InGaZnO₄ in the amorphous phase, O atom (bonded to 1 In, 1 Ga and 1 Zn at 1.80 to 2.07 Å), quenched sample no. 8, free of defects | HSE06 on r2SCAN geometries (remark: such values missed their lab check; a learned potential made the glass) | C_Q(¹⁷O) 5.67 MHz